A neutral Sb-on-Al antisite in AlSb (I-4m2) (under +1.6% of biaxial strain in the (001) plane, 54-atom cell, Al-rich) was studied in r²SCAN+rVV10 (remark: doubtful: it includes the strain energy of another functional's geometry), where its E_f equals 2.40 eV.
Within PET-MAD-S 1.6 (machine-learned potential), a neutral calcium vacancy defect in Ga2CaP2 (P63/mmc) (30 atoms per supercell, pure elements as reference) is found to have an E_f of 3.40 eV.
The neutral bismuth self-interstitial in BiIn2Ag3O6 (C2/m) (36 atoms per supercell, pure elements as reference) was studied in SevenNet-l3i5 (machine-learned potential), where its E_f equals 1.80 eV.
Within PBE, a neutral N interstitial in Ta2NbAl9 (C2/m) (36-atom cell, from the pure elements) (remark: doubtful: it includes the strain energy of another functional's geometry) is found to have an E_f of 0.66 eV.
Within MACE-MPA-0 (machine-learned potential), a neutral oxygen vacancy defect (site 1 of 2) in ordered Ge0.5Si0.5O2 (C2221) (24 atoms per supercell, pure elements as reference) is found to have an E_f of 4.46 eV.
A neutral Se-on-Mo antisite (next to 6 Se) in MoSeTe (P-6m2) (24-atom cell, from the pure elements) was studied in LDA (remark: doubtful: it includes the strain energy of another functional's geometry), where its E_f equals 4.23 eV.
A neutral Te vacancy in rock-salt SnTe (Fm-3m) (32-atom cell, Sn-rich) was studied in MACE-MPA-0 (machine-learned potential), where its E_f equals 1.13 eV.
Within PBE+D4, a neutral cesium vacancy defect in AuCsSe (Cmcm) (24 atoms per supercell, pure elements as reference) (remark: doubtful: it includes the strain energy of another functional's geometry) is found to have an E_f of 2.77 eV.
Within PET-OMAD-S (machine-learned potential), a neutral zirconium vacancy defect in NbZrN2 (P-6m2) (36 atoms per supercell, pure elements as reference) is found to have an E_f of 2.88 eV.
Within PET-MAD-S 1.6 (machine-learned potential), a neutral nitrogen vacancy defect (next to 4 Ta and 2 W) in WTaN2 (Pmm2) (32 atoms per supercell, pure elements as reference) is found to have an E_f of 1.77 eV.
Neutral lithium at an interstitial site in 2H-MoSe2 (Se-rich case, periodic cell with 24 atoms) was studied in LDA (remark: doubtful: it includes the strain energy of another functional's geometry), where its E_f equals -0.38 eV.
Within PBEsol, neutral boron at an interstitial site in RuPd3 (P63/mmc) (Ru-rich case, periodic cell with 24 atoms) is found to have an E_f of -0.50 eV.
Within PET-OMat-S (machine-learned potential), a neutral tellurium-on-cadmium antisite defect in CdPbSeTe (R3m) (28 atoms per supercell, pure elements as reference) is found to have an E_f of 1.47 eV.
A neutral germanium vacancy defect in GeO (P4/nmm) (Ge-rich case, periodic cell with 32 atoms) was studied in rev-vdW-DF2 (remark: doubtful: the cell's symmetry or starting geometry may have kept it from a lower structure), where its E_f equals 1.73 eV.
Within PBEsol, the neutral carbon self-interstitial in TiSi4C5 (R3m) (40 atoms per supercell, pure elements as reference) is found to have an E_f of 1.48 eV.
Within PBE+D3(BJ), a neutral selenium vacancy defect (site 2 of 2) in WSeS (P-3m1) (36 atoms per supercell, pure elements as reference) is found to have an E_f of 2.80 eV.